- hcp-Ru STGB (11-23)[1-100] with Mo solute, Γ = 1/0.83 atoms/nm²: r2SCAN meta-GGA (remark: not checked against measurements; the host has moments that may be an artifact) free-surface segregation energy from a substitutional site in bulk Ru (negative if bound) (solute left where the cleavage finds it) -0.09 eV